First-principles data

Tl2NaRhF6 (Fm-3m) was studied in r2SCAN+rVV10, where its electron effective mass equals 1.02 mₑ.